1. Si–O scission in Si(OH)F2-OH(aq) by HF + H3O⁺, 3 extra explicit H2O, [preassociated etchant] = 1 M, associative alternative to the lowest-energy path found: ωB97M-V/SMD//B3LYP-D4 (remark: this method missed its lab check) Gibbs energy of activation at 25 °C taken as the largest increase from the reactants or any preceding minimum 47.4 kJ/mol
2. the aqueous cleavage of the Ge-Ge bond of GeH2(GeH3)-GeH3 (a cluster model of germanium) by HO2⁻ (keeping its O-O bond), 3 further explicit waters, etchant at 1 mol/L, direct path with no adduct: LC-ωPBE-D3(BJ)/SMD//B3LYP-D4 (remark: this method missed its lab check; ωB97M-V's barriers for Ge and SiGe are far above those from measured etch rates) Gibbs energy of activation at 25 °C taken as the largest increase from the reactants or any preceding minimum 115.6 kJ/mol, lg(k/s⁻¹) per bond from Eyring theory at 25 °C and c(etchant) = 1 mol/L -7.5